{"formula": "Y4RuCu2In", "sg": "R-3m", "xc": "DFT (r2SCAN)", "Y 4d contribution to N(E_F) in states per eV per Y atom": 0.58, "Ru 4d contribution to N(E_F) in states per eV per Ru atom": 0.32, "Cu 3d contribution to N(E_F) in states per eV per Cu atom": 0.088, "In 5s contribution to N(E_F) in states per eV per In atom": 0.016, "In 5p contribution to N(E_F) in states per eV per In atom": 0.22}